First-principles data

[WC] intermetallic Cu2NiSn (P4/mmm), ε_[110] = -3%, uniaxial: mean density of states in a window of roughly ±0.2 eV centred on E_F = 0.420 states/eV per atom, average band velocity magnitude at E_F = 7.321 10⁵ m/s, uniaxial stress (+ tensile, − compressive) = -6.530 GPa
[r2SCAN] intermetallic FeCo5Al4 (P4/mmm), at 5 gigapascals: mean density of states in a window of roughly ±0.2 eV centred on E_F = 0.250 states/eV per atom, spin polarization near E_F = 47.40 %, maximum local spin moment = 2.977 Bohr magnetons
[PET-OMat-S (machine-learned potential)] intermetallic Mo4IrRhCo2 (P4/mmm): average volume per atom = 14 Å3/atom
[vdW-DF-C09] Al7P4Sb3 (R3): computed lowest direct bandgap = 1.581 eV
[r2SCAN] CoSn2 (cobalt distannide) (I4/mcm), ε_[001] = -2.25%, uniaxial: avg. transverse strain ε_T = 0.509 %
[LDA] TiVO3 (titanium vanadium oxide) (R3c) (remark: not the ground state): computed bandgap energy = 0.0 eV
[HSEsol] ordered Mo0.75W0.25O3 (Cm): computed bandgap energy = 2.9 eV
[r2SCAN+rVV10] intermetallic Co4RhNi (P-6m2): net magnetic moment μ = 1.4 μ_B/atom
[optB88-vdW] L12 TiAl3 (Pm-3m): mean density of states in a window of roughly ±0.2 eV centred on E_F = 0.613 states/eV per atom, average band velocity magnitude at E_F = 4.899 10⁵ m/s, modulus of rigidity (Hill average) = 62.63 GPa, E_VRH = 154.8 GPa, stiffness matrix element C11 = 174.5 GPa, stiffness matrix element C12 = 59.33 GPa; vs measured: TiAl3 (DO_22, I4/mmm): Young's modulus = 216 GPa (298 K); TiAl3 (tI8, I4/mmm): shear modulus = 93 GPa (polycrystal, average of single-crystal constants)
[vdW-DF-cx] Li2HCl (R-3m): electron effective mass = 0.48 m₀
[PBEsol] intermetallic RuAg3Cu4 (P2/m): average distance from the Ru site to its 12 nearest neighbors = 2.727 angstrom
[optB88-vdW] intermetallic V5Al4 (I4/mmm): mean density of states in a window of roughly ±0.2 eV centred on E_F = 0.585 states/eV per atom